First-principles data

Q: What does r2SCAN with HSE06 band edges give for the Sc self-interstitial in ReO3-type ScF3 (in the growth that favours it most)?
A: The defect formation energy at the valence band maximum (q = +3) is -18.73 eV, the defect formation energy at the valence band maximum (q = +2) is -12.63 eV and the defect formation energy at the valence band maximum (q = 0) is 2.56 eV.

Q: What does r2SCAN with HSE06 band edges give for a Mn-on-Sb substitution in K3Cd2SbO6 (C2/m, #12) (in the growth that favours it most)?
A: The defect formation energy at the valence band maximum (q = +2) is 2.07 eV, the defect formation energy at the valence band maximum (q = +1) is 1.66 eV, the defect formation energy at the valence band maximum (q = 0) is 2.46 eV and the defect formation energy at the valence band maximum (q = -1) is 3.78 eV.

Task: estimate the r2SCAN+rVV10 with HSE06 band edges result for the S self-interstitial in ScAsS3 (Pnma, #62) (in the growth that favours it most) (remark: further charges may be stable).
Answer: defect formation energy at the valence band maximum (q = -2) 4.81 eV

Q: What does r2SCAN with HSE06 band edges give for an O-on-S antisite in Na2Ba2UO2S4 (P-1, #2) (site 2i at 0.1 0.2 0.62, in the growth that favours it most)?
A: The defect formation energy at the valence band maximum (q = +1) is -0.05 eV and the defect formation energy at the valence band maximum (q = 0) is 0.46 eV.

Q: What does r2SCAN with HSE06 band edges give for a N-on-O substitution in LiScO2 (I41/amd, #141) (in the growth that favours it most)?
A: The defect formation energy at the valence band maximum (q = +3) is -1.03 eV, the defect formation energy at the valence band maximum (q = +2) is -0.43 eV, the defect formation energy at the valence band maximum (q = +1) is 0.80 eV, the defect formation energy at the valence band maximum (q = 0) is 2.19 eV and the defect formation energy at the valence band maximum (q = -1) is 4.35 eV.

Task: estimate the r2SCAN+rVV10 with HSE06 band edges result for a missing S atom in BPS4 (I222, #23) (in the growth that favours it most) (remark: further charges may be stable).
Answer: defect formation energy at the valence band maximum (q = +1) 1.10 eV and defect formation energy at the valence band maximum (q = 0) 1.31 eV

Task: estimate the r2SCAN+rVV10 with HSE06 band edges result for a Se-on-P substitution in Sr3P4 (Fdd2, #43) (site 16b at 0.09 0.17 0.99, in the growth that favours it most).
Answer: defect formation energy at the valence band maximum (q = +1) 0.54 eV, defect formation energy at the valence band maximum (q = 0) 1.12 eV and defect formation energy at the valence band maximum (q = -1) 2.11 eV

Task: estimate the r2SCAN with HSE06 band edges result for a Si-on-B substitution in Ba3(BO3)P (P63/mmc, #194) (in the growth that favours it most).
Answer: defect formation energy at the valence band maximum (q = +1) 1.21 eV, defect formation energy at the valence band maximum (q = 0) 1.73 eV and defect formation energy at the valence band maximum (q = -1) 2.83 eV